With LAK on r2SCAN geometries, we obtain for an O atom (bonded to 3 In and 1 Ga at 1.93 to 2.34 Å) in a-InGaZnO4 at a low density of 5.53 g/cm³ (defect-free, quenched sample 7) (remark: such values missed their lab check; a learned potential made the glass) a quadrupole coupling C_Q of ¹⁷O of -1.72 MHz.